Computed values

Compound  Case  Functional  Remark  Force pulling the departing fragment back (at 10.17 fs) [eV/Å]  Force pulling the departing fragment back (at 22.06 fs) [eV/Å]  Force pulling the departing fragment back (at 35.79 fs) [eV/Å]  Force pulling the departing fragment back (at 48.92 fs) [eV/Å]  Force pulling the departing fragment back (at 66.3 fs) [eV/Å]  Force pulling the departing fragment back (at 86.32 fs) [eV/Å]
monoclinic ZrO2(001), bare and reconstructed  recoil ejection of Zr from the surface, kick along the outward normal to the Zr atom, which has 5 Zr-O bonds to the surface and lies 0.92 Å below the highest atom, 1.07 nm² cell at 0 K, one trajectory after a recoil of 12.57 eV, the departing fragment being the kicked atoms with any ligands that hung on them, less any that have broken away  r2SCAN molecular dynamics  may be off, as the trajectory didn't conserve energy well  5.10  4.51  3.58  1.54  4.57  -1.15